RhTa5 (No. 123), +2% biaxial strain in the (001) plane; DFT-r2SCAN; cell volume per atom: 18 Å³/atom
MoPdW2 (No. 123); DFT-r2SCAN; ΔE_f: 0.3 eV/atom
V2MoO8 (Cmm2), -1% biaxial strain in the (001) plane; HSE12; calculated min. direct gap: 3.183 eV
Ag2Cl6PbSr (No. 148), +1.5% uniaxial strain along [1-100]; DFT-HSE06; cell volume per atom: 30 Å³/atom
AlAuLiSc (No. 216); DFT-PBEsol; cell volume per atom: 16 Å³/atom
ordered CdS0.25Se0.5Te0.25 (No. 160), +2% biaxial strain in the (10-10) plane, other dimensions held; BEEF-vdW; E(ε) − E(0): 5.727 meV/atom; mean biaxial stress (tension positive): 1.670 GPa
BPtRh2Sc (No. 123); DFT-PBEsol; ΔE_f: -0.8 eV/atom
AgGaMg2Se4 (No. 121); DFT-r2SCAN; cell volume per atom: 26 Å³/atom
CaSc2Ni3 (P4/mmm); DFT-HSE06; calculated energy gap: 0.0 eV
LaO4Sr (No. 8), +1.5% biaxial strain in the (100) plane; DFT-r2SCAN (remark: doubtful: the average over energy may be far from the value at the Fermi level itself, and can even change the other way); near-Fermi-level density of states (DOS, window half-width ≈ 0.2 eV): 1.149 states/eV per atom
AlCa2F8 (No. 12); DFT-HSE06; calculated energy gap: 0.0 eV
ordered In0.25Al0.75As0.5Sb0.5 (No. 160), at 3 GPa; DFT-r2SCAN; cell volume per atom: 26 Å³/atom
Ag2CdGeSe2Te2 (No. 42); DFT-r2SCAN; ΔE_f: -0.3 eV/atom
CoGa5LaNi (No. 44); DFT-r2SCAN; ρ_calc: 7.471 g cm⁻³; mean nearest-neighbor separation: 2.438 Å; lattice parameter a: 4.014 Å; cell length b: 6.864 Å; c lattice constant: 9.765 Å; mean Co–neighbor distance (7 nearest neighbors): 2.417 Å
In2PdPt (No. 225), on the lattice of PdNiIn2; DFT-HSE06; min. optical phonon freq. at Γ (imag. as negative): 106.9 1/cm
Br5FrNa4 (No. 71); DFT-PBEsol (remark: doubtful); hole effective mass m_h* harmonically averaged over directions: 0.785 mₑ